## SnSc4C2Se (P-6m2, no. 187)
MACE-MPA-0 (machine-learned potential) results
elastic stiffness coefficient c44: 60.64 GPa
ν_H: 0.210
isotropic aggregate V_P: 6.153 km s⁻¹
transverse acoustic velocity v_T in polycrystalline form: 3.729 km s⁻¹
θ_D from the mean sound velocity: 473.6 K

## InPO4 (indium orthophosphate) (I4_1/amd, no. 141)
SevenNet-0+D3(BJ) (machine-learned potential) results
elastic stiffness coefficient c44: 67.32 GPa
ν_H: 0.331
isotropic aggregate V_P: 6.715 km s⁻¹
transverse acoustic velocity v_T in polycrystalline form: 3.377 km s⁻¹
θ_D from the mean sound velocity: 503.2 K

## BeK2Cs2Sb2 (R-3m, no. 166)
PBEsol results
elastic stiffness coefficient c44: 0.58 GPa

## Ti2Pt2Cu2InAl (P-4m2)
MACE-MPA-0 (machine-learned potential) results
elastic stiffness coefficient c44: 86.33 GPa
ν_H: 0.366
isotropic aggregate V_P: 4.578 km s⁻¹
transverse acoustic velocity v_T in polycrystalline form: 2.106 km s⁻¹
θ_D from the mean sound velocity: 284.4 K

## SrMg2InAl (I4mm)
PET-OMAD-S (machine-learned potential) results
elastic stiffness coefficient c44: 29.81 GPa
ν_H: 0.327

## Tl2MgS4 (R-3m, no. 166)
rVV10 results
elastic stiffness coefficient c44: 9.14 GPa
ν_H: 0.333

## L21 InCu2Zr
PBEsol results
elastic stiffness coefficient c44: 78.79 GPa
ν_H: 0.316
isotropic aggregate V_P: 4.890 km s⁻¹
transverse acoustic velocity v_T in polycrystalline form: 2.538 km s⁻¹
θ_D from the mean sound velocity: 335.7 K

## MgCd5S3Se3 (P3m1)
PET-MAD-S 1.6+D3(BJ) (machine-learned potential) results
elastic stiffness coefficient c44: 13.35 GPa
ν_H: 0.372
isotropic aggregate V_P: 3.986 km s⁻¹
transverse acoustic velocity v_T in polycrystalline form: 1.798 km s⁻¹
θ_D from the mean sound velocity: 203.3 K

## MgSrS2O8 (P-3m1, no. 164)
MACE-MPA-0 (machine-learned potential) results
elastic stiffness coefficient c44: 30.88 GPa
ν_H: 0.291
isotropic aggregate V_P: 5.287 km s⁻¹
transverse acoustic velocity v_T in polycrystalline form: 2.872 km s⁻¹
θ_D from the mean sound velocity: 397.9 K

## CuMoTi (P4/nmm, no. 129)
PET-MAD-S 1.6 (machine-learned potential) results
elastic stiffness coefficient c44: 76.21 GPa
ν_H: 0.292
isotropic aggregate V_P: 5.633 km s⁻¹
transverse acoustic velocity v_T in polycrystalline form: 3.055 km s⁻¹
θ_D from the mean sound velocity: 416.0 K

## ZnMgSr2 (R3m, no. 160)
PET-OMat-S (machine-learned potential) results
elastic stiffness coefficient c44: 9.37 GPa
ν_H: 0.274
isotropic aggregate V_P: 3.160 km s⁻¹
transverse acoustic velocity v_T in polycrystalline form: 1.764 km s⁻¹
θ_D from the mean sound velocity: 173.0 K

## NaBaAs (P63/mmc)
PBEsol results
elastic stiffness coefficient c44: 17.73 GPa
ν_H: 0.396